{"formula": "AlN4Sc2Y", "sg": "I-4m2", "xc": "DFT (PBEsol)", "crystallographic density Dx [g/cm^3]": 4.731, "nearest-neighbor distance averaged over all atoms [Å]": 2.175, "a-axis lattice constant [Å]": 4.544, "unit-cell edge length c [Å]": 8.903, "average distance from the Al site to its 6 nearest neighbors [Å]": 2.226}
{"formula": "AlAs3GaIn", "sg": "P3m1", "xc": "HSEsol", "calculated lowest direct bandgap [eV]": 0.951}
{"formula": "MnPdPt2", "sg": "P4mm", "xc": "MACE-MPA-0 (machine-learned potential)", "ΔHf [eV atom⁻¹]": -0.21}
{"formula": "MoO6Te", "sg": "P4/mmm", "xc": "PET-MAD-S 1.6 (machine-learned potential)", "arithmetic mean of the Voigt and Reuss shear moduli [GPa]": 127.6, "VRH Young's modulus [GPa]": 315.9, "elastic modulus C11 [GPa]": 569.0, "elastic modulus C12 [GPa]": 16.63, "elastic modulus C13 [GPa]": 19.39, "elastic modulus C33 [GPa]": 560.2}
{"formula": "Al3GaIn3P7", "sg": "R3m", "xc": "GFN1-xTB (tight binding)", "atomic volume [Å^3/atom]": 23.6}
{"formula": "SrMg2N2", "sg": "P4mm", "xc": "DFT (PBEsol)", "electron band mass [m₀]": 0.22}
{"formula": "InCuH2O2", "sg": "P-4m2", "case": "at 2 GPa", "xc": "DFT (PBE)", "atomic volume [Å^3/atom]": 11.0}
{"formula": "WMo3S8", "sg": "Pmm2", "xc": "GLLB-SC", "remark": "doubtful", "electron band mass [m₀]": 0.75}
{"formula": "MoO8TaV", "sg": "Cm", "case": "(100) in-plane biaxial strain of -4.5%", "xc": "r2SCAN meta-GGA", "a-axis lattice constant [Å]": 20.64, "length of lattice vector b [Å]": 3.574, "unit-cell edge length c [Å]": 3.765, "crystallographic density Dx [g/cm^3]": 5.450, "nearest-neighbor distance averaged over all atoms [Å]": 1.779, "distance from molybdenum to the closest atom in its first coordination shell [Å]": 1.715}
{"formula": "In2GaAs3", "sg": "P63mc", "case": "-0.5% biaxial strain in the (0001) plane", "xc": "DFT (PBE)", "lattice strain Δd/d0 of the (0001) planes [%]": 0.228}
{"formula": "AlF6LiMg", "sg": "P312", "xc": "r2SCAN+D3(BJ)", "remark": "doubtful", "mh* (harmonic average over directions) [m₀]": 2.394}
{"formula": "Al3Co", "sg": "P4_2/mnm", "xc": "DFT (PBE)", "density of states N(E) averaged over approximately EF ± 0.4 eV [states/eV per atom]": 0.316}